{"formula": "Si", "case": "Te–vacancy pair, charge +1, spin 1/2, about Cs symmetry, nucleus: Si with 4 Si at 2.34 to 2.38 Å, 5.94 Å from the atom with the most spin, mean of 2 alike", "xc": "DD-PBE0 on HSE06 geometries", "spin density integrated over the atom's Voronoi cell [electrons]": 0.022}
{"formula": "4H-SiC", "case": "pair made of a P substitutional on Si and a H interstitial defect, 4H polytype, charge +1, spin 1/2, on the hexagonal site of Si, about C3v symmetry, nucleus: P with 1 H at 1.75 Å and 3 C at 1.77 Å, part of the defect and with the most spin", "xc": "PBEsol on HSE06 geometries", "remark": "this charge is never the stable one", "spin density integrated over the atom's Voronoi cell [electrons]": 0.347}
{"formula": "monoclinic HfO2", "sg": "P21/c", "case": "Ti on Hf's site, charge -1, spin 1/2, about C1 symmetry, nucleus: Ti with 7 O at 2.03 to 2.32 Å, part of the defect and with the most spin", "xc": "HSE", "spin density integrated over the atom's Voronoi cell [electrons]": 0.905, "s-orbital spin population in the atom's PAW sphere [electrons]": 0.005, "l = 1 component of the spin population in the atom's PAW sphere [electrons]": 0.006, "d contribution to the site's PAW-sphere spin magnetisation [electrons]": 0.873}